compound  space group  case  functional  result
CaIn2SnO6  R3, #146  12 GPa  HSE06  lowest optical phonon at the zone centre (negative if imaginary) 144.7 cm⁻¹
Y2Ge2O7  C2/m, #12  biaxially strained by +2% in the (001) plane, cell otherwise fixed  PBEsol+SOC  lowest optical phonon at the zone centre (negative if imaginary) 24.10 cm⁻¹
ordered CdS0.75Se0.125Te0.125  R3m, #160  -  PBEsol  lowest optical phonon at the zone centre (negative if imaginary) 16.90 cm⁻¹; mean lattice thermal conductivity at 300 K 4.218 W/(m K); lattice thermal conductivity across the c axis at 300 K 4.595 W/(m K); lattice thermal conductivity along the c axis at 300 K 3.465 W/(m K); mean lattice thermal conductivity at 300 K with a single isotope of each element 4.330 W/(m K)
ZnAl2SiN4  I-42m, #121  using the ZnAl2GeN4 cell parameters  PET-MAD-S 1.6 (machine-learned potential)  lowest optical phonon at the zone centre (negative if imaginary) 209.6 cm⁻¹
ordered Zr0.5Hf0.5Ga3  P4/mmm, #123  -  PBEsol  lowest optical phonon at the zone centre (negative if imaginary) 72.22 cm⁻¹; resistivity from phonons at 300 K (in the basal plane) 12.33 μΩ cm; resistivity from phonons at 300 K (along c) 12.32 μΩ cm; electron-phonon coupling constant λ 0.586; electrons' mean free path at 300 K 7.553 nm
ordered Mg0.25Hg0.25Zn0.5Se  P-4m2, #115  -  r2SCAN  lowest optical phonon at the zone centre (negative if imaginary) 26.82 cm⁻¹
Ti2RhAl8  P4/mmm, #123  -  SevenNet-0 (machine-learned potential)  lowest optical phonon at the zone centre (negative if imaginary) 75.51 cm⁻¹
ordered Mg0.4Zn0.6O  I-4m2, #119  6 GPa  PBEsol  lowest optical phonon at the zone centre (negative if imaginary) 79.01 cm⁻¹; mean lattice thermal conductivity at 300 K 26.25 W/(m K); lattice thermal conductivity across the c axis at 300 K 31.10 W/(m K); mean lattice thermal conductivity at 300 K with a single isotope of each element 28.18 W/(m K)
D019 Mn3Ge  -  -2.4% biaxial strain parallel to (11-20)  PBEsol  lowest optical phonon at the zone centre (negative if imaginary) 115.5 cm⁻¹
AlGa3S4  C2  -  PBEsol  lowest optical phonon at the zone centre (negative if imaginary) -83.36 cm⁻¹; mean electronic relative permittivity 8.531; long-wavelength refractive index (mean over directions) 2.921
ordered Cd0.4Hg0.4Zn0.2Se  R3m, #160  +1.2% biaxial strain parallel to (10-10)  r2SCAN  lowest optical phonon at the zone centre (negative if imaginary) 18.25 cm⁻¹
MgGa4  I4/m, #87  -  MACE-MPA-0 (machine-learned potential)  lowest optical phonon at the zone centre (negative if imaginary) 77.09 cm⁻¹
YSeF  P63mc  -  r2SCAN  lowest optical phonon at the zone centre (negative if imaginary) 46.64 cm⁻¹; mean electronic relative permittivity 4.695; long-wavelength refractive index (mean over directions) 2.167; birefringence (extraordinary less ordinary index) 0.080
Sm2ZnGa  P4/mmm  -  HSE06  lowest optical phonon at the zone centre (negative if imaginary) 80.58 cm⁻¹
Na2YSbSe4  P2/m, #10  -  MACE-MPA-0+D3(BJ) (machine-learned potential)  lowest optical phonon at the zone centre (negative if imaginary) 58.49 cm⁻¹
ordered Ba1.5Sr0.5SiS4  C2, #5  -  r2SCAN  lowest optical phonon at the zone centre (negative if imaginary) 48.48 cm⁻¹; mean electronic relative permittivity 4.310; long-wavelength refractive index (mean over directions) 2.076
ordered W0.75Mo0.25Se0.5Te1.5  P3m1, #156  uniaxial [1-100] strain of +2.4%, laterally clamped  r2SCAN+rVV10  lowest optical phonon at the zone centre (negative if imaginary) 14.43 cm⁻¹
Mg2Al2Te4Se  P-3m1, #164  uniaxial [1-100] strain of +0.5%  rVV10  lowest optical phonon at the zone centre (negative if imaginary) 27.53 cm⁻¹
Zr5C  R-3m  -  PBEsol  lowest optical phonon at the zone centre (negative if imaginary) 38.37 cm⁻¹
Sn3PbSi2  Imm2, #44  using the Sn3GeSi2 cell parameters  r2SCAN  lowest optical phonon at the zone centre (negative if imaginary) 18.54 cm⁻¹
AlY2LuO6  P3m1, #156  -  PBEsol  lowest optical phonon at the zone centre (negative if imaginary) -31.21 cm⁻¹; mean electronic relative permittivity 4.575; long-wavelength refractive index (mean over directions) 2.139; birefringence (extraordinary less ordinary index) -0.064
ordered NaIn0.5Ga0.5H2  Amm2, #38  -  PBEsol  lowest optical phonon at the zone centre (negative if imaginary) -33.68 cm⁻¹
PdIn2  I4/mcm, #140  -  HSE06  lowest optical phonon at the zone centre (negative if imaginary) 77.50 cm⁻¹
CdSe  I4/m  -  PET-OMat-S (machine-learned potential)  lowest optical phonon at the zone centre (negative if imaginary) 27.64 cm⁻¹